Simulation summary

Formula & Case & Theory & Remark & Molecular adsorption energy (negative if bound) [eV] \\
\hline
amorphous SiO$_{2}$ with 4.1 OH/nm² & bis(hexafluoroacetylacetonato)copper adsorbed, 2.90 nm² cell & r²SCAN+rVV10 & not checked against measurements; one patch of a glass that a learned potential made; the slab has a lower form & -1.41 \\
amorphous Ta2O5 with 4.7 OH per nm² & MoCl5 adsorbed on a full inhibitor layer of butanethiol (bound by BuSH + OH* → C4H9S* + H2O; 3.1 per nm²), less one molecule per cell,, 1.27 nm² cell & r²SCAN+rVV10 & not checked against measurements; one patch of a glass that a learned potential made; the slab has a lower form & -1.50 \\
bare Cu(111) surface & (ethylcyclopentadienyl)(pyrrolyl)ruthenium adsorbed on a full inhibitor layer of aniline (bound by aniline → C6H6N* + ½ H2; 5.4 per nm²), 1.48 nm² cell & r²SCAN+rVV10 & not checked against measurements & -0.52 \\
amine-functionalized monoclinic HfO$_{2}$(001) bearing 3.8 bridging NH$_{2}$ and 3.8 bridging OH groups per square nanometer & RuO4 adsorbed, 1.06 nm² cell & HSE06-D3(BJ)//r²SCAN+rVV10 & not checked against measurements; includes a rearrangement of the surface; the slab has a lower form & -0.57 \\
bare W(110) surface & WOCl4 adsorbed on a full inhibitor layer of aniline (bound by aniline → C6H6N* + ½ H2; 2.7 per nm²), less one molecule per cell,, 1.48 nm² cell & optB88-vdW//r²SCAN+rVV10 & not checked against measurements & -4.48 \\
bare (100) face of TiN & Mo(CO)6 adsorbed on a full inhibitor layer of iodoethane (bound by EtI → C2H5* + I*; 1.7 per nm²), less one molecule per cell,, 1.78 nm² cell & rev-vdW-DF2//r²SCAN+rVV10 & not checked against measurements; its electronic state is in doubt & -0.97 \\
bare Ru(0001) surface & HfCl4 adsorbed on a full inhibitor layer of 1,2-ethanedithiol (bound by ethanedithiol → C2H5S2* + ½ H2; 3.2 per nm²), less one molecule per cell,, 1.57 nm² cell & optB88-vdW//r²SCAN+rVV10 & not checked against measurements & -2.55 \\